First-principles data

Task: estimate the r2SCAN+rVV10 result for polar orthorhombic (Pca21) HfO2 with Mo on 12.5% of the cation sites and compensating vacancies on 6.25% of the cation sites (stress-free, one quasi-random Hf26Mo4O64 cell, uniform polarization reversal with oxygen crossing the cation planes, through Pbcm).
Answer: mean anion travel with respect to the cation sublattice 0.803 angstrom and effective charge of an anion over its travel -2.03 e

Task: estimate the r2SCAN+rVV10 result for Hf<sub>0.5</sub>Zr<sub>0.5</sub>O<sub>2</sub>:Ga (Pca2₁, 6.25% cation-site substitution, 1.56% of O sites vacant for charge balance) (stress-free, one quasi-random Hf15Zr15Ga2O63 cell, uniform polarization reversal with the polar and spacer layers swapping roles).
Answer: mean anion travel with respect to the cation sublattice 0.486 angstrom and effective charge of an anion over its travel -1.96 e

Q: What does r2SCAN+rVV10 give for In,Ta-codoped polar orthorhombic HfO<sub>2</sub> (Pca2₁) with 3.12% In and 3.12% Ta on the cation sites (stress-free, one quasi-random Hf30InTaO64 cell, uniform polarization reversal through the tetragonal structure)?
A: The mean anion travel with respect to the cation sublattice is 0.571 angstrom and the effective charge of an anion over its travel is -1.95 e.

Task: estimate the r2SCAN+rVV10 result for HfO<sub>2</sub>:Co (Pca2₁, 9.38% cation-site substitution, 4.69% of O sites vacant for charge balance) (stress-free, one quasi-random Hf29Co3O61 cell, uniform polarization reversal through the tetragonal structure).
Answer: mean anion travel with respect to the cation sublattice 0.467 angstrom and effective charge of an anion over its travel -1.95 e

Task: estimate the r2SCAN+rVV10 result for the polar Pca2₁ phase of Hf<sub>0.5</sub>Zr<sub>0.5</sub>O<sub>2</sub> with 6.25 cat.% Ti ((111) film at +3% biaxial strain, one quasi-random Hf15Zr15Ti2O64 cell, uniform polarization reversal with oxygen crossing the cation planes, through Pbcm).
Answer: mean anion travel with respect to the cation sublattice 0.836 angstrom and effective charge of an anion over its travel -2.04 e

Task: estimate the r2SCAN+rVV10 result for polar orthorhombic (Pca21) ZrO2 with Ce on 6.25% of the cation sites ((001) film at -1% biaxial strain, one quasi-random Zr30Ce2O64 cell, uniform polarization reversal with oxygen crossing the cation planes, through Pbcm).
Answer: mean anion travel with respect to the cation sublattice 0.714 angstrom and effective charge of an anion over its travel -2.00 e

Q: What does r2SCAN+rVV10 give for HfO<sub>2</sub>:Ba (Pca2₁, 3.12% cation-site substitution, 1.56% of O sites vacant for charge balance) (stress-free, one quasi-random Hf31BaO63 cell, uniform polarization reversal with the polar and spacer layers swapping roles)?
A: The mean anion travel with respect to the cation sublattice is 0.535 angstrom and the effective charge of an anion over its travel is -1.94 e.

Q: What does r2SCAN+rVV10 give for the polar Pca2₁ phase of HfO<sub>2</sub> with 3.12 cat.% Ti (stress-free, one quasi-random Hf31TiO64 cell, uniform polarization reversal with oxygen crossing the cation planes, through Pbcm)?
A: The mean anion travel with respect to the cation sublattice is 0.688 angstrom and the effective charge of an anion over its travel is -2.04 e.

Q: What does r2SCAN+rVV10 give for polar orthorhombic (Pca21) ZrO2 ((001) film at -3% biaxial strain, uniform polarization reversal with oxygen crossing the cation planes, through Pbcm)?
A: The mean anion travel with respect to the cation sublattice is 0.668 angstrom and the effective charge of an anion over its travel is -1.93 e.

Q: What does r2SCAN+rVV10 give for yttrium- and gallium-doped Pca2_1 Hf<sub>0.5</sub>Zr<sub>0.5</sub>O<sub>2</sub> with the two dopants on 6.25% and 6.25% of the cation sites respectively and 3.12% of the O sites vacant for charge compensation (stress-free, one quasi-random Hf14Zr14Y2Ga2O62 cell, uniform polarization reversal with the polar and spacer layers swapping roles)?
A: The mean anion travel with respect to the cation sublattice is 0.430 angstrom and the effective charge of an anion over its travel is -1.96 e.

Q: What does r2SCAN+rVV10 give for HfO<sub>2</sub>:Sc (Pca2₁, 12.5% cation-site substitution, 3.12% of O sites vacant for charge balance) (stress-free, one quasi-random Hf28Sc4O62 cell, uniform polarization reversal with oxygen crossing the cation planes, through Pbcm)?
A: The mean anion travel with respect to the cation sublattice is 0.735 angstrom and the effective charge of an anion over its travel is -2.03 e.

Task: estimate the r2SCAN+rVV10 result for wurtzite-structure GaN with 50% of its cation sites occupied by Er (stress-free, one quasi-random Ga24Er24N48 cell, uniform polarization reversal through the layered hexagonal structure).
Answer: mean anion travel with respect to the cation sublattice 1.008 angstrom and effective charge of an anion over its travel -3.10 e

Q: What does r2SCAN+rVV10 give for polar orthorhombic (Pca21) HfO2 with Si on 6.25% of the cation sites ((111) film at -1% biaxial strain, one quasi-random Hf30Si2O64 cell, uniform polarization reversal with oxygen crossing the cation planes, through Pbcm)?
A: The mean anion travel with respect to the cation sublattice is 0.818 angstrom and the effective charge of an anion over its travel is -2.04 e.

Q: What does r2SCAN+rVV10 give for the polar Pca2₁ phase of ZrO<sub>2</sub> with 9.38 cat.% Ti (stress-free, one quasi-random Zr29Ti3O64 cell, uniform polarization reversal with the polar and spacer layers swapping roles)?
A: The mean anion travel with respect to the cation sublattice is 0.519 angstrom and the effective charge of an anion over its travel is -1.96 e.

Task: estimate the r2SCAN+rVV10 result for polar orthorhombic (Pca21) HfO2 with Al on 6.25% of the cation sites and compensating vacancies on 1.56% of the O sites ((111) film at +2% biaxial strain, one quasi-random Hf30Al2O63 cell, uniform polarization reversal with oxygen crossing the cation planes, through Pbcm).
Answer: mean anion travel with respect to the cation sublattice 0.832 angstrom and effective charge of an anion over its travel -2.04 e

Q: What does r2SCAN+rVV10 give for Hf<sub>0.5</sub>Zr<sub>0.5</sub>O<sub>2</sub>:La (Pca2₁, 6.25% cation-site substitution, 1.56% of O sites vacant for charge balance) ((111) film at 0% biaxial strain, one quasi-random Hf15Zr15La2O63 cell, uniform polarization reversal through the tetragonal structure) (remark: the tetragonal structure is distorted)?
A: The mean anion travel with respect to the cation sublattice is 0.525 angstrom and the effective charge of an anion over its travel is -1.96 e.

Task: estimate the r2SCAN+rVV10 result for the polar Pca2₁ phase of HfO<sub>2</sub> with 3.12 cat.% C (stress-free, one quasi-random Hf31CO64 cell, uniform polarization reversal with oxygen crossing the cation planes, through Pbcm).
Answer: mean anion travel with respect to the cation sublattice 0.714 angstrom and effective charge of an anion over its travel -2.03 e

Q: What does r2SCAN+rVV10 give for the polar Pca2₁ phase of HfO<sub>2</sub> with 6.25 cat.% Ce ((111) film at +1% biaxial strain, one quasi-random Hf30Ce2O64 cell, uniform polarization reversal with oxygen crossing the cation planes, through Pbcm)?
A: The mean anion travel with respect to the cation sublattice is 0.732 angstrom and the effective charge of an anion over its travel is -2.05 e.

Task: estimate the r2SCAN+rVV10 result for polar orthorhombic (Pca21) ZrO2 with Al on 3.12% of the cation sites, Y on 3.12% of the cation sites and compensating vacancies on 1.56% of the O sites (stress-free, one quasi-random Zr30AlYO63 cell, uniform polarization reversal through the tetragonal structure).
Answer: mean anion travel with respect to the cation sublattice 0.483 angstrom and effective charge of an anion over its travel -1.96 e

Task: estimate the r2SCAN+rVV10 result for polar orthorhombic (Pca21) HfO2 with Ce on 12.5% of the cation sites, with the dopants filling adjacent cation planes in turn, normal to the polar phase's c axis (stress-free, Hf28Ce4O64 cell, uniform polarization reversal with the polar and spacer layers swapping roles).
Answer: mean anion travel with respect to the cation sublattice 0.535 angstrom and effective charge of an anion over its travel -1.94 e

Q: What does r2SCAN+rVV10 give for wurtzite AlN carrying Hf on the cation sublattice at 4.17% site occupancy and C on the anion sublattice at 4.17% site occupancy (stress-free, one quasi-random Al46Hf2C2N46 cell, uniform polarization reversal through the layered hexagonal structure)?
A: The mean anion travel with respect to the cation sublattice is 1.139 angstrom and the effective charge of an anion over its travel is -3.01 e.

Task: estimate the r2SCAN+rVV10 result for gadolinium- and cerium-doped Pca2_1 Hf<sub>0.5</sub>Zr<sub>0.5</sub>O<sub>2</sub> with the two dopants on 12.5% and 6.25% of the cation sites respectively and 3.12% of the O sites vacant for charge compensation (stress-free, one quasi-random Hf13Zr13Gd4Ce2O62 cell, uniform polarization reversal with oxygen crossing the cation planes, through Pbcm) (remark: the polar phase is strongly distorted; a more distorted form of the stress-free polar phase is lower).
Answer: mean anion travel with respect to the cation sublattice 0.852 angstrom and effective charge of an anion over its travel -1.98 e

Task: estimate the r2SCAN+rVV10 result for the polar Pca2₁ phase of Hf<sub>0.5</sub>Zr<sub>0.5</sub>O<sub>2</sub> with 12.5 cat.% Ti (stress-free, one quasi-random Hf14Zr14Ti4O64 cell, uniform polarization reversal with the polar and spacer layers swapping roles).
Answer: mean anion travel with respect to the cation sublattice 0.549 angstrom and effective charge of an anion over its travel -1.96 e

Task: estimate the r2SCAN+rVV10 result for polar orthorhombic (Pca21) HfO2 with Y on 6.25% of the cation sites and Ta on 6.25% of the cation sites (stress-free, one quasi-random Hf28Y2Ta2O64 cell, uniform polarization reversal with the polar and spacer layers swapping roles).
Answer: mean anion travel with respect to the cation sublattice 0.571 angstrom and effective charge of an anion over its travel -1.95 e

Q: What does r2SCAN+rVV10 give for HfO<sub>2</sub>:La (Pca2₁, 6.25% cation-site substitution, 1.56% of O sites vacant for charge balance) (stress-free, one quasi-random Hf30La2O63 cell, uniform polarization reversal through the tetragonal structure) (remark: the tetragonal structure is distorted)?
A: The mean anion travel with respect to the cation sublattice is 0.526 angstrom and the effective charge of an anion over its travel is -1.94 e.

Task: estimate the r2SCAN+rVV10 result for the polar Pca2₁ phase of Hf<sub>0.5</sub>Zr<sub>0.5</sub>O<sub>2</sub> with 6.25 cat.% Si (stress-free, one quasi-random Hf15Zr15Si2O64 cell, uniform polarization reversal through the tetragonal structure) (remark: the tetragonal structure is distorted).
Answer: mean anion travel with respect to the cation sublattice 0.449 angstrom and effective charge of an anion over its travel -1.95 e

Task: estimate the r2SCAN+rVV10 result for Hf<sub>0.5</sub>Zr<sub>0.5</sub>O<sub>2</sub>:Mg (Pca2₁, 3.12% cation-site substitution, 1.56% of O sites vacant for charge balance) ((001) film at +2% biaxial strain, one quasi-random Zr16Hf15MgO63 cell, uniform polarization reversal with the polar and spacer layers swapping roles).
Answer: mean anion travel with respect to the cation sublattice 0.500 angstrom and effective charge of an anion over its travel -1.88 e

Task: estimate the r2SCAN+rVV10 result for (Ca, Si)-codoped w-GaN with Ca on 4.17% and Si on 4.17% of cation sites (stress-free, one quasi-random Ga44Ca2Si2N48 cell, uniform polarization reversal through the layered hexagonal structure).
Answer: mean anion travel with respect to the cation sublattice 1.277 angstrom and effective charge of an anion over its travel -2.97 e

Q: What does r2SCAN+rVV10 give for Hf<sub>0.5</sub>Zr<sub>0.5</sub>O<sub>2</sub>:Y (Pca2₁, 6.25% cation-site substitution, 1.56% of O sites vacant for charge balance) ((111) film at +3% biaxial strain, one quasi-random Hf15Zr15Y2O63 cell, uniform polarization reversal through the tetragonal structure) (remark: the tetragonal structure is distorted)?
A: The mean anion travel with respect to the cation sublattice is 0.432 angstrom and the effective charge of an anion over its travel is -1.94 e.

Task: estimate the r2SCAN+rVV10 result for wurtzite-type GaN containing Hf at 12.5% of cation sites and charge-balancing cation vacancies at 4.17% of cation sites (stress-free, one quasi-random Ga40Hf6N48 cell, uniform polarization reversal through the layered hexagonal structure).
Answer: mean anion travel with respect to the cation sublattice 1.191 angstrom and effective charge of an anion over its travel -2.97 e

Task: estimate the r2SCAN+rVV10 result for polar orthorhombic (Pca21) ZrO2 with Ca on 3.12% of the cation sites and compensating vacancies on 1.56% of the O sites ((111) film at -2% biaxial strain, one quasi-random Zr31CaO63 cell, uniform polarization reversal with the polar and spacer layers swapping roles).
Answer: mean anion travel with respect to the cation sublattice 0.555 angstrom and effective charge of an anion over its travel -1.98 e

Q: What does r2SCAN+rVV10 give for polar o-phase (Pca21) Hf<sub>0.5</sub>Zr<sub>0.5</sub>O<sub>2</sub> containing uncompensated O vacancies at a site concentration of 1.56% ((001) film at -2% biaxial strain, one quasi-random Hf16Zr16O63 cell, uniform polarization reversal through the tetragonal structure)?
A: The mean anion travel with respect to the cation sublattice is 0.618 angstrom and the effective charge of an anion over its travel is -2.03 e.